Crystal & Symmetry & Case & Theory & Remark & Result \\
\hline
InGaZnO4 & P2/m & Al on Ga's site next to a vacancy of Ga, Ga and Zn ordered in rows, charge -3, atom: Al with 5 O at 1.73 to 2.14 Å, part of the defect & PBEsol ΔSCF on r²SCAN geometries & such values missed their lab check, which had only other elements & Al 2p core-level shift with respect to Al_Ga in the 0 charge state -1.30 eV \\
(CH$_{3}$)$_{3}$CN adlayer on the Mo(111) surface & - & 1.2 nm² cell & rev-vdW-DF2 & - & Φ at 0.8 adsorbates per nm² 3.66 eV; q$_{Bader}$ per adsorbate (average, 0.8 nm⁻²) -1.01 e; Φ at 1.7 adsorbates per nm² 3.45 eV; q$_{Bader}$ per adsorbate (average, 1.7 nm⁻²) -0.88 e; Φ at 2.5 adsorbates per nm² 2.83 eV; q$_{Bader}$ per adsorbate (average, 2.5 nm⁻²) -1.02 e \\
MoF$_{5}$* dissociation into MoF$_{4}$* and F* on the Si-terminated (112) surface of tetragonal MoSi$_{2}$ with 7.3 preadsorbed H atoms per nm² & - & 1.24 nm² cell & harmonic transition-state theory on r²SCAN+rVV10//rev-vdW-DF2 & the same calculation in rev-vdW-DF2 missed its lab check on clean surfaces' barriers; the surface itself rearranges; the layer rearranges into a higher form than its reference, and a lower one may exist; no saddle, as the path falls straight to the products; may be too fast, as any rise to the separated fragments isn't counted; further bonds break past the saddle & log10 of the forward rate constant in s⁻¹ at 200 °C 7.7; log10 of the forward rate constant in s⁻¹ at 300 °C 8.5; log10 of the forward rate constant in s⁻¹ at 400 °C 9.0 \\
alpha-alumina & - & Cu on the Al site, in its lowest form at each charge & DD-r²SCAN & not checked against measurements & defect relaxation volume for q = 0 1.8 Å³ \\
amorphous SiO$_{2}$ surface with an OH density of 4.1 nm⁻² & - & etch step (*O)3SiF + HF(g) → (*O)2SiF2 + *OH (HF breaking the Si-O back bond, with a neighbouring group of the surface as the proton's relay), at a site where one Si atom starts bonded to F at 1.59, O at 1.60, O at 1.63, O at 1.63 Å, 1.45 nm² cell & transition-state theory on rev-vdW-DF2//r²SCAN+rVV10 & r2SCAN+rVV10 missed its lab check on barriers; one patch of a glass that a learned potential made; one site of one small amorphous model; the reference surface relaxed to a lower form; the surface is metastable, as it has a lower form & common logarithm of the reaction frequency per free site in s⁻¹ at 25 °C, gas supplied at 1 Torr -17.0; common logarithm of the reaction frequency per free site in s⁻¹ at 250 °C, gas supplied at 1 Torr -9.0; common logarithm of the reaction frequency per free site in s⁻¹ at 600 °C, gas supplied at 1 Torr -4.7; base-10 logarithm of the forward rate constant in s⁻¹ at 25 °C, with the adsorbed state as the initial state -15.6; base-10 logarithm of the forward rate constant in s⁻¹ at 250 °C, with the adsorbed state as the initial state -3.7; base-10 logarithm of the forward rate constant in s⁻¹ at 600 °C, with the adsorbed state as the initial state 2.6 \\
pristine Rh(111) & - & surface Rh atom (bonded to 9 Rh, and to Al of the adsorbate; level with the adsorbate-free surface's top heavy atom) beside reacted AlCl3 (split into AlCl2 (on Rh) and Cl (on Rh)), coverage 1.01 per nm² & PBEsol ΔSCF on r²SCAN+rVV10 geometries & its lab check passed, but had no case like this; other products may be lower & Rh 3d5/2 core-level binding energy (CLBE, Fermi-level reference, aligned to one measured peak) 306.87 eV; XPS chemical shift of Rh 3d5/2 from the substrate component -0.34 eV \\
HCOOH* → CHOH* + O* on EtCp-precovered Ru(0001) (1.3 EtCp/nm²) & - & 1.59 nm² cell & r²SCAN+rVV10//rev-vdW-DF2 & not checked against measurements; an adsorbed state may be short-lived & reaction energy with each species adsorbed separately -0.76 eV \\
the gas-phase dissociative ionization e⁻ + IrCl(NH2) → Ir(NH2)⁺ + Cl + 2 e⁻ & - & - & PBE0-D3(BJ)//ωB97X-D3(BJ) & not checked against measurements; a ground state's spin is unsure & thermochemical onset at 0 K 11.89 eV \\
gallium arsenide & #216 & in biaxial tension in (111), equal strains in the plane, free along its normal & r2SCAN meta-GGA & - & Ga-As bond length (most elongated bond) under a biaxial strain of 22% 2.890 Å; Ga-As bond length (most elongated bond) under a biaxial strain of 24% 2.932 Å \\
beta-Si3N4 & P63/m & Ge on Si's site next to a vacancy of N, charge 0, spin 1/2, on the N site with 3 Si at a mean 1.73 Å, about Cs symmetry, nucleus: Ge with 3 N at 1.90 to 1.95 Å, part of the defect, 2.71 Å from the atom with the most spin & DD-PBE0 on HSE06 geometries & the isotropic part lacks core polarization & ⁷³Ge Fermi contact hyperfine interaction 82.6 MHz; uniaxial part (A∥ − A$_{iso}$)/2 of the Ge-73 hyperfine tensor -5.56 MHz \\
non-crystalline In–Ga–Zn oxide with [In]:[Ga]:[Zn] = 1:1:2 & - & O atom (bonded to 1 In, 1 Ga and 1 Zn; 2.28 Å from the defect) at interstitial H (charge -1; as a hydroxyl; nearest metals Zn at 2.5 Å, In at 2.6 Å, Zn at 2.6 Å, Zn at 2.9 Å and Zn at 3.0 Å) & HSE06 on r²SCAN geometries & such values missed their lab check; a learned potential made the glass; it may ionize in a larger cell; metals trap two of the electrons, and in HSE06 such forms are almost never as stable as charge +1; includes a lasting rearrangement of the glass & NQCC C_Q for ¹⁷O 5.06 MHz \\
cubic boron arsenide & #216 & F on the As site & r²SCAN with HSE06 band edges & - & zero-phonon energy for hole capture at a centre of charge -1 1.13 eV; Franck–Condon relaxation energy on hole trapping by the -1 charge state 0.09 eV; ⟨ħω⟩ (h⁺ capture, initial q = -1) 64 meV; lower-bound Huang-Rhys factor for capture of a hole by the defect with charge -1 1.4; classical energy barrier for hole capture by multiphonon emission at charge -1 3.14 eV; free-to-bound emission linewidth at room temperature (hole capture in charge state -1) 0.19 eV \\
diamond cubic Si & Fd-3m & C on Si's site next to Zn on Si's site, charge -1, spin 1/2, about Cs symmetry, nucleus: Si with 3 Si at 2.33 to 2.37 Å and 1 Zn at 2.51 Å, with the most spin, mean of 2 alike & r²SCAN on HSE06 geometries & the isotropic part lacks core polarization & Fermi-contact hyperfine coupling a for silicon-29 -123 MHz; anisotropic part b of the silicon-29 hyperfine interaction (where A∥ = a + 2b) -23.0 MHz \\
AlCl2F(ads) on Al3Ta(110) with Al termination & - & - & r²SCAN+rVV10//rev-vdW-DF2 & the same calculation in rev-vdW-DF2 missed its lab check & adsorption energy E$_{ads}$ (negative = bound) -2.59 eV; E$_{form}$ using solid Al and HCl, HF and H$_{2}$ gases as references -5.94 eV \\
transition state of the gas-phase silylation Ir(C2H4)2Cp + SiH4 → Ir(C2H4)2(SiH3) + CpH & - & singlet path, step 2 of 2 & ωB97X-D3(BJ) & - & scissile Ir–C bond distance 2.24 Å; Ir–C Mayer BO (bond cleaved in the reaction) 0.83; scissile H–Si bond distance 2.44 Å; H–Si Mayer BO (bond cleaved in the reaction) 0.07; separation of the iridium and silicon atoms between which the reaction forms a bond 2.30 Å; MBO(Ir–Si) for the bond formed during the reaction 1.04 \\
amorphous In-Zn oxide (In:Zn = 1:1) & - & O atom (of a hydroxyl; neighbours In at 2.19 Å (which has 5 O), In at 2.48 Å (6 O), In at 2.56 Å (6 O); H at 0.969 Å; 0.97 Å from the defect) at interstitial H (charge +1; as a hydroxyl; nearest metals Zn at 2.3 Å, Zn at 2.5 Å, In at 2.6 Å, Zn at 2.9 Å and In at 2.9 Å) & r²SCAN with half a core hole & such values missed their lab check; a learned potential made the glass & O K-edge absorption onset shift relative to the same atom without the defect 2.20 eV; O K-edge XANES centroid shift (same atom, with defect minus without) 1.65 eV \\
gas-phase dissociative ionization e⁻ + TaCl(OEt) → TaCl + OEt⁺ (rearranged) + 2 e⁻ & - & - & B2GP-PLYP-D3(BJ)//ωB97X-D3(BJ) & not checked against measurements; a ground state's spin is unsure; spin-contaminated & thermochemical onset at 0 K 11.89 eV \\
single Ir atom on freestanding pristine monolayer NbS$_{2}$ in the 1H phase & - & - & r²SCAN+rVV10 on rev-vdW-DF2 geometries & this method missed its lab check; noisy, as this method makes the sheet falsely magnetic & E$_{b}$ at the lowest-energy site, relative to the free atom (positive = bound) 6.32 eV; saddle-point energy for permeation relative to the free atom -3.07 eV \\
adsorbed WO((CH$_{3}$)$_{3}$CN) on W(110) & - & - & rev-vdW-DF2 & - & shortest bond from adsorbate W to surface W 2.57 Å; smallest bond length between N of the adsorbate and W of the surface 2.02 Å; smallest bond length between O of the adsorbate and W of the surface 1.95 Å; maximum C–C bond distance in the adsorbate 1.54 Å; intramolecular W–N bond length of the adsorbed species 1.97 Å; intramolecular C–N bond length of the adsorbed species 1.47 Å \\
a-InGaO (In:Ga = 2:1) & - & O atom (bonded to 2 In and 1 Ga; 2.21 Å from the defect) at an O vacancy (charge 0; the missing O was bonded to 2 In and 1 Ga; nearest metals In at 1.5 Å, In at 1.8 Å, Ga at 1.9 Å, Ga at 3.5 Å and In at 3.6 Å) & LAK on r²SCAN geometries & such values missed their lab check; a learned potential made the glass & NQCC C_Q for ¹⁷O -3.32 MHz \\
non-crystalline In–Ga–Zn oxide with [In]:[Ga]:[Zn] = 1:4:1 & - & Ga atom (neighbours O at 1.81, 1.88, 1.93 and 1.95 Å; H at 2.13 Å; nearest metal Ga at 2.86 Å; 2.13 Å from the defect) at interstitial H (charge 0; as H on metal; nearest metals Zn at 1.7 Å, Ga at 2.1 Å, Ga at 2.6 Å, Ga at 2.7 Å and Ga at 3.1 Å) & HSE06 on r²SCAN geometries & a learned potential made the glass; this method's Ga and In couplings were 30 to 70% too small in two measured radicals; the isotropic part lacks core polarization; this form is never the stable one in HSE06 & ⁶⁹Ga isotropic HFC constant -99.0 MHz; smallest-magnitude principal value of the ⁶⁹Ga hyperfine tensor -93.0 MHz; ⁶⁹Ga hyperfine coupling A$_{yy}$ (intermediate-magnitude principal value) -101 MHz; principal ⁶⁹Ga HFCC (largest in magnitude) -102 MHz \\
gas-phase dissociative ionization e⁻ + Si(OH)3(OMe) → Si(OH)3 + OCH3⁺ (rearranged) + 2 e⁻ & - & - & PBE0-D3(BJ)//ωB97X-D3(BJ) & not checked against measurements & thermochemical onset at 0 K 12.36 eV \\
Cl loss from SiCl$_{2}$* to give SiCl* and Cl* on the Si-terminated (111) facet of C54-type TiSi$_{2}$ already carrying 17.6 Si adatoms per nm² & - & 1.36 nm² cell & harmonic transition-state theory on RPBE//rev-vdW-DF2 & the layer has a lower arrangement that the search missed; the surface itself rearranges; the layer rearranges into a lower form than its reference; the search may have missed a lower arrangement of the layer & log10 of the reaction probability per incident gas molecule at 300 °C 0.0 \\
m-hafnium oxide & - & defect pair of Ti on the Hf site and a vacant O site, charge +1, spin 1/2, on the O site with 3 Hf at a mean 2.08 Å, about C1 symmetry, nucleus: Ti with 6 O at 1.96 to 2.28 Å, part of the defect and with the most spin & HSE06 hybrid DFT & not checked against measurements & nuclear quadrupole coupling constant C$_{Q}$ of ⁴⁷Ti -42.0 MHz; quadrupolar asymmetry parameter η$_{Q}$ 0.56 \\